{"formula": "H/Si(001)-(2×1) (fully covered apart from the reacting sites)", "case": "band of the rock of SiH3 bonded to Si (2 modes per cell) at the reacting site after the step Si2H6(g) → SiH3* + SiH3* (at neighbouring atoms of two dimers in one row (bare Si and bare Ge)), 2.4 nm² surface cell", "xc": "DFT-PBEsol", "remark": "not checked against measurements; the product may have lower forms; rough, from few k-points", "IIR per cell (in-plane, x + y) [km/mol]": 2.8}